Computed values

Within r2SCAN, Sn₅Ge₂Si₃ [Imm2, no. 44] ((100) biaxial strain, ε_∥ = -2.4%, ε_⊥ = 0) is found to have an average nearest-neighbor distance of 2.540 Å, a distance from silicon to the closest atom in its first coordination shell of 2.413 Å and a longest Si–neighbour distance in the first coordination sphere of 2.574 Å.
In₂Ga₃AsBi₄ [Imm2, no. 44] (at the lattice parameters of In₂Ga₃AsSb₄) was studied in r2SCAN, where its average nearest-neighbor distance equals 2.650 Å and its average nearest-neighbor distance at the 4-coordinate Bi site equals 2.726 Å.
Within r2SCAN, K₂HfCl₂I₄ [C2/m, no. 12] (+2.4% [001] uniaxial strain, lateral dimensions fixed) is found to have an average nearest-neighbor distance of 2.818 Å, a distance from chlorine to the closest atom in its first coordination shell of 2.426 Å and a longest Cl–neighbour distance in the first coordination sphere of 2.426 Å.
Within HSE06, Cs2KCuF6 [Fm-3m] (-2.4% biaxial strain in the (111) plane, other dimensions held) is found to have an average nearest-neighbor distance of 2.205 Å, a distance from cesium to the closest atom in its first coordination shell of 3.133 Å and a longest Cs–neighbour distance in the first coordination sphere of 3.206 Å.
Within r2SCAN, IrPTe [Pca2₁, no. 29] (at the lattice parameters of IrAsTe) is found to have an average nearest-neighbor distance of 2.467 Å and an average nearest-neighbor distance at the 4-coordinate P site of 2.475 Å.
Within r2SCAN, paramontroseite VO₂ [Pnma, no. 62] ((010) biaxial strain, ε_∥ = +2.4%, ε_⊥ = 0) is found to have an average nearest-neighbor distance of 1.862 Å, a distance from oxygen to the closest atom in its first coordination shell of 1.860 Å and a longest O–neighbour distance in the first coordination sphere of 2.102 Å.
Sc₂PbHfO₆ [R3, no. 146] (at the lattice parameters of Sc₂PbTiO₆) was studied in r2SCAN, where its average nearest-neighbor distance equals 2.071 Å and its average nearest-neighbor distance at the 6-coordinate Hf site equals 2.088 Å.
ZnIn₂SnN₄ [I-4, no. 82] (sheared by +4.5% between the [100] and [001] axes) was studied in r2SCAN, where its average nearest-neighbor distance equals 2.081 Å, its distance from zinc to the closest atom in its first coordination shell equals 2.042 Å and its longest Zn–neighbour distance in the first coordination sphere equals 2.076 Å.
GeCl3 [R-3] (on the lattice of SiCl3) was studied in HSE06+D3, where its average nearest-neighbor distance equals 2.121 Å and its average nearest-neighbor distance at the 3-coordinate Ge site equals 2.121 Å.
Pb₃CdS₂Se₂ [R3m, no. 160] (sheared by +3.6% between the [11-20] and [1-100] axes) was studied in HSE06, where its average nearest-neighbor distance equals 2.865 Å, its distance from lead to the closest atom in its first coordination shell equals 2.864 Å and its longest Pb–neighbour distance in the first coordination sphere equals 3.112 Å.
Within r2SCAN, Ga₄AsSb₃ [P-4m2, no. 115] (at the lattice parameters of Al₄AsSb₃) is found to have an average nearest-neighbor distance of 2.610 Å and an average nearest-neighbor distance at the 4-coordinate Ga site of 2.624 Å.
Within r2SCAN, ScZnAg₂ [P4mm, no. 99] (at the lattice parameters of ScAuAg₂) is found to have an average nearest-neighbor distance of 2.846 Å and an average nearest-neighbor distance at the 14-coordinate Zn site of 3.062 Å.
Within r2SCAN, Ti₄C₃ [C2/m, no. 12] (at the lattice parameters of V₄C₃) is found to have an average nearest-neighbor distance of 2.013 Å and a mean first-shell distance ⟨R⟩ for the Ti site of 2.050 Å.
GaAl₃As₂Bi₂ [P3m1, no. 156] (at the lattice parameters of GaAl₃As₂Sb₂) was studied in r2SCAN, where its average nearest-neighbor distance equals 2.508 Å and its average nearest-neighbor distance at the 4-coordinate Bi site equals 2.649 Å.
Within r2SCAN, Pd₃Cu₅ [Cmmm, no. 65] (+2.4% [001] uniaxial strain, lateral dimensions fixed) is found to have an average nearest-neighbor distance of 2.572 Å, a distance from palladium to the closest atom in its first coordination shell of 2.552 Å and a longest Pd–neighbour distance in the first coordination sphere of 2.799 Å.
Within r2SCAN, Zn₂ScGa₃O₈ [R-3m, no. 166] (at the lattice parameters of Zn₂AlGa₃O₈) is found to have an average nearest-neighbor distance of 1.946 Å and an average nearest-neighbor distance at the 6-coordinate Sc site of 2.046 Å.
Within r2SCAN, PdCoO₂ delafossite (sheared by +1.2% between the [11-20] and [0001] axes) is found to have an average nearest-neighbor distance of 1.918 Å, a distance from cobalt to the closest atom in its first coordination shell of 1.891 Å and a longest Co–neighbour distance in the first coordination sphere of 1.894 Å.
Ga6BAs7 [R3m] (on the lattice of Al6BAs7) was studied in r2SCAN, where its average nearest-neighbor distance equals 2.373 Å and its average nearest-neighbor distance at the 4-coordinate Ga site equals 2.436 Å.
Within r2SCAN, In₃AuSb₄ [I-42m, no. 121] (at the lattice parameters of In₃GaSb₄) is found to have an average nearest-neighbor distance of 2.733 Å and an average nearest-neighbor distance at the 4-coordinate Au site of 2.671 Å.
HfTaMo₄ [Cmmm, no. 65] (at the lattice parameters of TiTaMo₄) was studied in r2SCAN, where its average nearest-neighbor distance equals 2.708 Å and its average nearest-neighbor distance at the 8-coordinate Hf site equals 2.792 Å.
Within r2SCAN, MgPbSn₄Se₆ [P2/m, no. 10] (sheared by +2.4% between the [001] and [010] axes) is found to have an average nearest-neighbor distance of 2.884 Å, a distance from magnesium to the closest atom in its first coordination shell of 2.793 Å and a longest Mg–neighbour distance in the first coordination sphere of 2.933 Å.
Within HSE06, zinc-blende BP (sheared by +1.5% between the [110] and [001] axes) is found to have an average nearest-neighbor distance of 1.950 Å, a distance from boron to the closest atom in its first coordination shell of 1.950 Å and a longest B–neighbour distance in the first coordination sphere of 1.968 Å.
Within r2SCAN, W2TaNbC4 [Pmmm] (on the lattice of Ti2TaNbC4) is found to have an average nearest-neighbor distance of 2.190 Å and an average nearest-neighbor distance at the 6-coordinate W site of 2.204 Å.
SnCGeSi5 [Pmm2] (+6.75% shear strain between [001] and [010]) was studied in r2SCAN, where its average nearest-neighbor distance equals 2.192 Å, its distance from germanium to the closest atom in its first coordination shell equals 2.180 Å and its longest Ge–neighbour distance in the first coordination sphere equals 2.414 Å.
MgZnPbSnS4 [P2/m] (+2.4% uniaxial strain along [010], other dimensions held) was studied in r2SCAN, where its average nearest-neighbor distance equals 2.698 Å, its distance from lead to the closest atom in its first coordination shell equals 2.963 Å and its longest Pb–neighbour distance in the first coordination sphere equals 2.964 Å.
half-Heusler TiIrSb (+2.4% [110] uniaxial strain, lateral dimensions fixed) was studied in r2SCAN, where its average nearest-neighbor distance equals 2.662 Å, its distance from titanium to the closest atom in its first coordination shell equals 2.657 Å and its longest Ti–neighbour distance in the first coordination sphere equals 2.703 Å.
Within r²SCAN+rVV10, SnSe₂ [R-3m, no. 166] (at the lattice parameters of ZrSe₂) is found to have an average nearest-neighbor distance of 2.702 Å and an average nearest-neighbor distance at the 6-coordinate Sn site of 2.702 Å.
NiCu₂Sn₂ [P-6m2, no. 187] (sheared by +3.6% between the [1-100] and [0001] axes) was studied in r2SCAN, where its average nearest-neighbor distance equals 2.507 Å, its distance from copper to the closest atom in its first coordination shell equals 2.519 Å and its longest Cu–neighbour distance in the first coordination sphere equals 2.829 Å.
TiAuAl [P-62m, no. 189] (at the lattice parameters of TiIrAl) was studied in PBEsol, where its average nearest-neighbor distance equals 2.616 Å and its average nearest-neighbor distance at the 11-coordinate Au site equals 2.706 Å.
WCu2Ni [Pmmm] (on the lattice of WPt2Ni) was studied in r2SCAN, where its average nearest-neighbor distance equals 2.634 Å and its average nearest-neighbor distance at the 12-coordinate Cu site equals 2.714 Å.
Within r2SCAN, Hf₂ScN [P6₃/mmc, no. 194] (+2.4% [11-20] uniaxial strain, lateral dimensions fixed) is found to have an average nearest-neighbor distance of 2.499 Å, a distance from scandium to the closest atom in its first coordination shell of 3.242 Å and a longest Sc–neighbour distance in the first coordination sphere of 3.306 Å.
Within r2SCAN, CaSe [R3m] (on the lattice of SrSe) is found to have an average nearest-neighbor distance of 3.131 Å and an average nearest-neighbor distance at the 6-coordinate Ca site of 3.152 Å.